r2SCAN+rVV10 + transition-state theory with a kT/h prefactor gives a regular C-O bond near the interface of SiO2 on 4H-SiC(1-100) (0.4 Å into the amorphous SiO2 from interface 1, total charge 0, reaction: C-O + HF → C-F + H-O) (remark: one path at one site in one model; may include a change elsewhere in the stack; not checked against measurements) a log10 of the forward rate constant (s⁻¹) from the ZPE-corrected barrier at 125 °C of -10.6, a log10 of the forward rate constant (s⁻¹) from the ZPE-corrected barrier at 400 °C of -0.8, a log10 of the ZPE-corrected reverse rate constant in s⁻¹ at 125 °C of 3.8 and a log10 of the ZPE-corrected reverse rate constant in s⁻¹ at 400 °C of 7.7.
HSE06 + transition-state theory with a kT/h prefactor gives near-interface O vacancy in SiO2/Si(001) (5.9 Å into the amorphous SiO2 from interface 1, total charge 0, reaction: Si-Si + HCl → Si-Cl + H-Si) (remark: one path at one site in one model; an end point may not be fully relaxed; may include a change elsewhere in the stack; not checked against measurements) a log10 of the forward rate constant (s⁻¹) from the ZPE-corrected barrier at 125 °C of -12.2, a log10 of the forward rate constant (s⁻¹) from the ZPE-corrected barrier at 400 °C of -1.7, a log10 of the ZPE-corrected reverse rate constant in s⁻¹ at 125 °C of -5.6 and a log10 of the ZPE-corrected reverse rate constant in s⁻¹ at 400 °C of 2.2.